Calculated properties

Compound, Space group, Method, Result
PtYb, Pm-3m, DFT-PBE, largest local moment 0.22 μ_B; μ_0M_s 0.06 T; modulus of the electron spin polarization P(EF) 84 %; ferromagnetic stabilization energy relative to the lowest competing magnetic order 2 meV per magnetic atom
pentlandite-type Co9Se8, -, r²SCAN+rVV10, theoretical density 7.02 g/cm3; E_hull (compound itself excluded from the hull) 85 meV/atom; cohesion energy 4.11 eV per atom; electronic density of states at the Fermi level N(EF) 0.56 per eV per atom
La2CoRuO6, R-3, r²SCAN+U, largest local moment 2.55 μ_B; μ_0M_s 0.09 T; ferromagnetic stabilization energy relative to the lowest competing magnetic order -10 meV per magnetic atom
Be2Rh2Eu, I4/mmm, DFT-PBE, atomic volume 15 Å³ per atom